Computed values

We ran r²SCAN+rVV10 on free-standing TiO₂(110) (α-PbO₂-type parent phase, Pbcn, No. 60, thickness of 6 cation layers) (Miller indices referred to a 4.5 × 5.5 × 4.9 Å cell, clean surface) (remark: not checked against measurements) and found that its surface stress along the 4.88 Å cell edge (tensile positive) is -4.78 N/m, its surface stress perpendicular to the 4.88 Å cell edge (tensile positive) is -2.26 N/m and its absolute shear surface stress along the 4.88 Å lattice vector is 0.00 N/m.